Calculated properties

| Crystal | Symmetry | System | Theory | ¹⁷O isotropic hyperfine coupling constant [MHz] | A_dip(¹⁷O) (A∥ = A_iso + 2A_dip) [MHz] | Spin density integrated over the atom's Voronoi cell [electrons] | Local s-channel spin population (PAW-sphere projection) [electrons] | l = 1 component of the spin population in the atom's PAW sphere [electrons] |
|---|---|---|---|---|---|---|---|---|
| monoclinic HfO2 | P21/c | Si on Hf's site next to Si on Hf's site, charge +1, spin 1/2, about C1 symmetry, nucleus: O with 3 Hf at 2.02 to 2.17 Å, 4.8 Å from the atom with the most spin | DFT-HSE06 | -4.11 | -3.54 | 0.020 | 0.001 | 0.017 |